Formula & System & Theory & Remark & Surface energy γ (mean of both faces, relative to the crystal and free HCl at 0 K) [J/m2] & E$_{rel}$ w.r.t. monoclinic P21/c bulk and HCl(g) at 0 K [meV per cation] & E(parent bulk) − E(monoclinic P21/c bulk) [meV per cation] & ΔE$_{ads}$ per HCl vs. the bare slab (exothermic if negative) [eV] \\
\hline
slab model of the monoclinic Hf$_{0.5}$Zr$_{0.5}$O$_{2}$ (110) surface (P21/c, free-standing, 8 cation layers) & hafnium and zirconium occupying alternate planes, 1 HCl added to each face of the 38 Å² cell & r2SCAN+rVV10 & not checked against measurements & 0.75 & 224.8 & 0.4 & -2.506 \\